Compound, Case, Functional, Remark, C_Q(²H) [MHz], EFG asymmetry parameter η
am-InGaZnO4, "H atom (neighbours In at 1.78 Å (which has 4 O), In at 1.97 Å (4 O); nearest O at 2.46 and 2.54 Å) at an O vacancy holding one H (charge -1; as H on metal; the missing O was bonded to 2 In and 1 Zn; nearest metals In at 2.0 Å, In at 2.1 Å, Zn at 2.4 Å, Ga at 2.8 Å and Ga at 2.9 Å)", LAK on r2SCAN geometries, "such values missed their lab check, which had only other elements; a learned potential made the glass; metals trap two of the electrons, and in HSE06 such forms are almost never as stable as charge +1", 0.075, 0.14